Compound & Space group & Theory & Remark & Result & observed \\
\hline
RbGaCuN2 & P-4m2 & PBE+D3(BJ)+SOC & - & near-Fermi-level density of states (DOS, window half-width ≈ 0.2 eV) 0.780 states/eV per atom & - \\
forsterite (dimagnesium silicate) & - & DFT-r2SCAN & - & calculated minimum direct band gap 5.672 eV & band gap 8.7 eV (forsterite, 300 K, normal-incidence specular reflectance) \\
ZnSnO$_{3}$ (zinc tin trioxide) & No. 12 & rigid-ion Morse (force field) & - & shear modulus (VRH average) 55.35 GPa; Young's modulus (Voigt–Reuss–Hill average) 147.8 GPa; isotropic Poisson ratio (VRH) 0.335; polycrystalline longitudinal sound velocity 5.926 km s⁻¹; speed of sound (shear waves, polycrystal) 2.950 km s⁻¹; Debye temperature Θ$_{D}$ from the average sound velocity 429.1 K & - \\
AlN & F-43m & DFT (LDA) & doubtful: it includes the strain energy of another functional's geometry & energy difference ΔE with respect to the wurtzite phase 22.77 meV atom⁻¹ & - \\